DFT (r2SCAN) predicts that TaVCN in P63mc has a D(E) averaged from about 0.2 eV below to about 0.2 eV above E_F of 0.407 states/eV per atom.
r²SCAN+SOC gives CoZn2 in P-3m1 a D(E) averaged from about 0.2 eV below to about 0.2 eV above E_F of 0.669 states/eV per atom, a maximum atom-resolved spin moment of 1.818 μ_B and a magnitude of the largest atomic orbital magnetic moment of 0.066 μ_B.
r²SCAN+SOC gives BaAg3In in I4mm a D(E) averaged from about 0.2 eV below to about 0.2 eV above E_F of 0.448 states/eV per atom.
DFT-PBEsol predicts that lanthanum nickel dicarbide in Amm2 has a D(E) averaged from about 0.2 eV below to about 0.2 eV above E_F of 0.517 states/eV per atom, a mean magnitude of the group velocity on the Fermi surface of 2.936 10⁵ m/s, a G_Hill of 83.85 GPa, a Hill-averaged Young's modulus of 211.5 GPa, a Poisson's ratio (Voigt–Reuss–Hill average) of 0.261 and an aggregate compressional wave velocity V_P of 6.169 km s⁻¹.
SCAN+rVV10 gives NiCuGa2 in I-4m2 a D(E) averaged from about 0.2 eV below to about 0.2 eV above E_F of 0.309 states/eV per atom and a mean magnitude of the group velocity on the Fermi surface of 7.279 10⁵ m/s.
sX-LDA gives CaMg3La2 in P4/mmm (lattice fixed to that of SrMg3La2) a D(E) averaged from about 0.2 eV below to about 0.2 eV above E_F of 0.878 states/eV per atom.
vdW-DF-cx gives TaWMoAs3 in R3 a D(E) averaged from about 0.2 eV below to about 0.2 eV above E_F of 0.586 states/eV per atom.
vdW-DF-cx gives V2In in I4/mmm (uniaxially strained by +1.5% along [001]) a D(E) averaged from about 0.2 eV below to about 0.2 eV above E_F of 0.708 states/eV per atom, a mean magnitude of the group velocity on the Fermi surface of 3.498 10⁵ m/s, an E(ε) − E(0) of 1.810 meV per atom and an axial stress under uniaxial loading (tensile positive) of 2.479 GPa.